First-principles data

Mg(10-10) (P63/mmc)/B(01-12) (R-3m) by r2SCAN+rVV10 → minimum interfacial distance 2.26 Å, interface dipole potential -1.10 eV
Ag2F(10-10) (P-3m1)/Tb2O2Te(103) (I4/mmm) by r2SCAN+rVV10 → minimum interfacial distance 2.21 Å, interface dipole potential 0.580 eV
Ta5B6(010) (Cmmm)/WC(10-10) (P-6m2) by r2SCAN+rVV10 → minimum interfacial distance 1.57 Å
Pm-3m YZn(110) on Fd-3m La2Zr2O7(110) by r2SCAN+rVV10 → minimum interfacial distance 2.12 Å, interface dipole potential 1.37 eV
TaSb2(001) (C2/m)/RbNdS2(0001) (R-3m) by r2SCAN+rVV10 → minimum interfacial distance 3.58 Å, interface dipole potential 2.58 eV
PbBrF(001) (P4/nmm)/Cu2O(110) (Pn-3m) by r2SCAN+rVV10 → minimum interfacial distance 2.33 Å
Nb5Se4(100) (I4/m)/SiS2(100) (Ibam) by r2SCAN+rVV10 → minimum interfacial distance 2.69 Å, interface dipole potential 0.277 eV
Fm-3m Ag(110) on R-3m Bi2Se3(0001) by r2SCAN+rVV10 → minimum interfacial distance 2.64 Å, interface dipole potential -0.346 eV